{"formula": "trigonal CaH12O6Br2", "sg": "P321, no. 150", "xc": "AM05", "CBM effective mass [m_0]": 0.41}
{"formula": "cubic SrSeO4", "sg": "F-43m, no. 216", "xc": "DFT (PBE)", "CBM effective mass [m_0]": 0.42}
{"formula": "rhombohedral ordered BiSbS1.5Te1.5", "sg": "R3m, no. 160", "case": "(001) biaxial strain, ε = +3%", "xc": "PBE+D3(BJ)", "CBM effective mass [m_0]": 0.18}
{"formula": "zinc blende ZnTe", "case": "(001) biaxial strain, ε = +2.4%", "experiment": "unstrained ZnTe (F-43m): electron mass = 0.124 m_e", "xc": "PBEsol+D3", "CBM effective mass [m_0]": 0.06}
{"formula": "SiGe", "sg": "P-3m1", "xc": "r2SCAN meta-GGA", "CBM effective mass [m_0]": 0.22}
{"formula": "hexagonal WS2", "sg": "P63/mmc, no. 194", "case": "+0.75% [1-100] uniaxial strain", "xc": "DFT-LDA", "remark": "doubtful", "CBM effective mass [m_0]": 0.50}
{"formula": "PbSnO2", "case": "sheet", "xc": "DFT (PBE)", "CBM effective mass [m_0]": 0.52}
{"formula": "tetragonal ZnSiAs2", "sg": "I-42d, no. 122", "case": "keeping the CdSiAs2 lattice", "xc": "DFT-LDA", "CBM effective mass [m_0]": 0.03}
{"formula": "rhombohedral ordered Bi2S1.5Te1.5", "sg": "R3m, no. 160", "case": "(0001) biaxial strain, ε = +0.5%", "xc": "PBE+D3(BJ)", "remark": "doubtful: the gap is so narrow that the bands may be inverted", "CBM effective mass [m_0]": 0.25}
{"formula": "orthorhombic ordered TiSn0.5Si0.5O4", "sg": "Pmmm, no. 47", "case": "at p = 4 GPa", "xc": "DFT (PBEsol)", "CBM effective mass [m_0]": 0.81}
{"formula": "ordered W0.5Mo0.5STe", "case": "two-dimensional crystal, ε_biax = +1.2% in plane", "xc": "r2SCAN meta-GGA", "CBM effective mass [m_0]": 0.42}
{"formula": "trigonal CuBiSbCl", "sg": "P3m1, no. 156", "case": "at p = 0.5 GPa", "xc": "PBE+D3(BJ)", "CBM effective mass [m_0]": 0.29}
{"formula": "monoclinic Rb2AgSbO4", "sg": "P21/m, no. 11", "case": "keeping the Rb2AgAsO4 lattice", "xc": "DFT (PBEsol)", "CBM effective mass [m_0]": 0.36}
{"formula": "monoclinic ordered CuIn0.5Ga0.5O2", "sg": "C2/m, no. 12", "xc": "r²SCAN+D3(BJ)-ATM", "CBM effective mass [m_0]": 0.48}
{"formula": "orthorhombic ZnSiO3", "sg": "Imm2, no. 44", "xc": "DFT (PBEsol)", "CBM effective mass [m_0]": 0.33}
{"formula": "tetragonal LiCuO", "sg": "I4/mmm, no. 139", "case": "under +2.25% shear between [110] and [001]", "xc": "PBEsol+D3(BJ)", "CBM effective mass [m_0]": 0.57}
{"formula": "tetragonal LuNaSSe", "sg": "I41md, no. 109", "xc": "DFT (PBEsol)", "CBM effective mass [m_0]": 0.36}
{"formula": "orthorhombic ordered Mg0.25Cd0.25Zn0.5O", "sg": "Ima2, no. 46", "xc": "DFT (PBEsol)", "CBM effective mass [m_0]": 0.19}
{"formula": "Li6Hf2O7", "sg": "C2/c", "case": "+1.5% biaxial strain in the (001) plane", "xc": "DFT (PBE)", "CBM effective mass [m_0]": 0.83}
{"formula": "monoclinic ordered Sn0.75Ge0.25S0.125Se0.625Te0.25", "sg": "Pm, no. 6", "xc": "PW91", "CBM effective mass [m_0]": 0.35}
{"formula": "TiPtS4", "sg": "P2/m", "xc": "PBE+D3(BJ)", "remark": "doubtful: the gap is so narrow that the bands may be inverted", "CBM effective mass [m_0]": 0.42}
{"formula": "tetragonal PbTiO3", "sg": "P4mm, no. 99", "case": "+1.6% [110] uniaxial strain", "xc": "optB88-vdW", "remark": "doubtful", "CBM effective mass [m_0]": 0.77}
{"formula": "cubic Rb4GeS4", "sg": "P-43m, no. 215", "xc": "vdW-DF2", "CBM effective mass [m_0]": 0.40}
{"formula": "SrHfO3", "sg": "Cmcm", "case": "+1% uniaxial strain along [100], other dimensions held", "xc": "DFT (PBE)", "CBM effective mass [m_0]": 0.58}